Simulation summary

Calculations on substitutional S on the O site in rutile tin dioxide (charge +1, spin 1/2, about C2v symmetry, nucleus: Sn with 6 O at 2.04 to 2.08 Å, 4.85 Å from the atom with the most spin, mean of 4 alike) with DD-PBE0 on HSE06 geometries (remark: this charge is never the stable one; the isotropic part lacks core polarization) yield an isotropic ¹¹⁹Sn hyperfine coupling a of 11.8 MHz and an axial ¹¹⁹Sn hyperfine coupling b (A∥ = a + 2b) of -1.39 MHz.